First-principles data

silicon (Si), C-Zn pair (C_{i}–Zn_{Si}), charge -1, spin 1/2, about C2v symmetry, nucleus: Si with 4 Si at 2.36 to 2.37 Å, 4.99 Å from the atom with the most spin, mean of 4 alike by PBEsol on HSE06 geometries (remark: a lower, rearranged state exists; the isotropic part lacks core polarization) => isotropic hyperfine constant a(²⁹Si) -13.3 MHz, axial component b of the ²⁹Si hyperfine tensor (A∥ = a + 2b) -0.30 MHz